Calculated properties

* alpha-Cr2O3: r2SCAN+U number of 3d electrons per chromium atom in filled states 4.1, DOS-weighted average of E − E_VBM over occupied Cr 3d states -2.16 eV, number of 2p electrons per oxygen atom in filled states 5.0, DOS-weighted average of E − E_VBM over occupied O 2p states -3.64 eV
* PtCoS4 (C2/m, No. 12): r2SCAN+rVV10 number of 3d electrons per cobalt atom in filled states 7.6, cobalt 3d band centre (filled states only, Fermi level at zero) -1.77 eV, number of 5d electrons per platinum atom in filled states 8.2, platinum 5d band centre (filled states only, Fermi level at zero) -4.26 eV, number of 3p electrons per sulfur atom in filled states 4.4, sulfur 3p band centre (filled states only, Fermi level at zero) -3.66 eV
* V5Cs2O13 (I4mm, No. 107): hybrid DFT (HSE06) calculated smallest valence-to-conduction band separation at the same k-point 2.62 eV
* Co3V3Ta6C2 (Imm2, No. 44): DFT (r2SCAN) magnetic moment per atom 0.27 Bohr magnetons per atom
* La3O4At (P4/mmm, No. 123): r2SCAN shifted to the HSE06 gap n(E ⊥ c) at 589 nm 2.22, RI at 589 nm (along c) 2.10
* TaLaSr2O6 (P2_1/c, No. 14): DFT (r2SCAN) hull distance 5 meV atom⁻¹, cohesive energy of the solid 6.62 eV per atom, ρ_calc 6.52 g/cm3, formation energy per atom including spin-orbit coupling -3.371 eV per atom
* Rb2AgCrCl6 (Fm-3m): r2SCAN+U+rVV10 unsigned quadrupole coupling constant (QCC) of Cl 28.4 MHz, position of the highest-frequency peak in the chlorine NQR spectrum 14.2 MHz
* LaPtGa2Al (Imm2): DFT (r2SCAN) enthalpy of formation -0.95 eV per atom
* Bi2Se2S (R3m): HSE06 + spin-orbit coupling largest eigenvalue of the hole effective mass tensor 0.87 m_e, density of states effective mass of holes 0.43 m_e, valence-band effective DOS at 300 K 7e+18 per cm³
* Zn2Rh3Nb (Cmmm, No. 65): DFT (r2SCAN) ⟨q_Bader⟩(Nb) 1.47 e, ⟨q_Bader⟩(Rh) -0.74 e, ⟨q_Bader⟩(Zn) 0.37 e
* BiAl2Y5 (I4/mcm, No. 140): DFT (r2SCAN) ⟨q_Bader⟩(Y) 1.26 e, ⟨q_Bader⟩(Al) -2.13 e, ⟨q_Bader⟩(Bi) -2.01 e
* Sr8Mg3FeMo4O24 (C2/m): r2SCAN+U Fe-site V_zz 15.4 ×10²¹ V/m², asymmetry parameter η of the Fe EFG tensor 0.05